Calculated properties

Within PBE+D4, In2AlPSb2 (#156) is found to have an E_form of -0.12 eV atom⁻¹.
Within LDA, InGaS2 (#187) is found to have a wavenumber of the lowest-lying optical phonon at the Brillouin zone centre (negative if imaginary) of 20.73 cm^-1.
Within r2SCAN, InGaAlP3 (#156) is found to have a wavenumber of the lowest-lying optical phonon at the Brillouin zone centre (negative if imaginary) of 61.09 cm^-1.
Within r²SCAN+rVV10, ZrTiS4 (P4/nbm) (started as P4/nbm) is found to have an E_form of -1.50 eV atom⁻¹.
Within LDA, Ge5C3 (P3m1) (at 8 GPa) is found to have a V/N of 13.8 Å³ per atom.
ScGaN2 (#166) was studied in r2SCAN, where its E_form equals -1.15 eV atom⁻¹.
GaAlAs2 (#31) (in the GaAlP2 lattice) was studied in PBE, where its θD from the mean sound velocity equals 354.1 K.
Within TPSS, Cs3SbAsCl9 (P3m1) is found to have a V/N of 35.1 Å³ per atom.
wurtzite zinc sulphide (+2.4% [11-20] uniaxial strain) was studied in PW91, where its energy relative to the unstrained structure equals 2.883 meV per atom and its axial stress under uniaxial loading (tensile positive) equals 2.068 GPa.
SiSn (#160) was studied in MACE-MPA-0 (machine-learned potential), where its E_form equals 0.15 eV atom⁻¹.
Measurements on unstrained AgAlO2 (β, cristobalite type) find a band gap of 2.95 eV. Within PBE0@PBE, 2H-silver aluminum oxide (+4.5% equibiaxial strain in (0001), other strain components zero) is found to have a calculated electronic band gap of 3.47 eV.
LiEuHfWO6 (#216) was studied in PBEsol, where its mass per unit volume equals 8.102 g cm⁻³, its average distance from each atom to its closest neighbor equals 2.124 Å, its unit cell dimension a equals 7.969 Å and its average Li-site bond length (12 nearest neighbors) equals 2.818 Å.
Within PBEsol, HfZrNiAl (#216) is found to have a V/N of 16.9 Å³ per atom.
Within PBEsol, wurtzite GaN (P63mc) is found to have a wavenumber of the lowest-lying optical phonon at the Brillouin zone centre (negative if imaginary) of 132.9 cm^-1.
Within r2SCAN, MgFe3Se4 (#115) (alternating spin-up and spin-down (110) planes) is found to have a largest single-site spin moment (m_max) of 3.208 μ_B.
When unstrained Si3N4 (c (cubic), Fd-3m) is measured, the band gap is 4.8 eV. Within PBEsol, β-silicon nitride (+1.5% [0001] uniaxial strain) is found to have a calculated direct gap Eg,dir of 4.161 eV.